Simulation summary

rocksalt NaH, element: H, temperature: 600, vacancies: 2
functional: PET-MAD corrected by r2SCAN, by classical dynamics
remark: an upper limit
log10 of the H tracer diffusion coefficient (or its upper bound) at 600 K with 2% H vacancies, from MD with a DFT-corrected potential: -6.89 cm²/s
log₁₀ σ_H (ionic, 600 K, 2% of H sites vacant, value or upper limit): -1.71 log₁₀ of S/cm

rhombohedral LaFeH7 in R3m, element: H, temperature: 600, vacancies: 2
functional: PET-MAD corrected by r2SCAN, by classical dynamics
remark: an upper limit
log10 of the H tracer diffusion coefficient (or its upper bound) at 600 K with 2% H vacancies, from MD with a DFT-corrected potential: -7.55 cm²/s
log₁₀ σ_H (ionic, 600 K, 2% of H sites vacant, value or upper limit): -2.09 log₁₀ of S/cm

NaLiBa2H6 in Fm-3m, element: H, temperature: 600, vacancies: 2
functional: PET-MAD corrected by r2SCAN, by classical dynamics
log10 of the H tracer diffusion coefficient (or its upper bound) at 600 K with 2% H vacancies, from MD with a DFT-corrected potential: -6.14 cm²/s
log₁₀ σ_H (ionic, 600 K, 2% of H sites vacant, value or upper limit): -1.21 log₁₀ of S/cm
activation energy for H diffusion with 2% H vacancies from MD with a DFT-corrected potential: 0.33 eV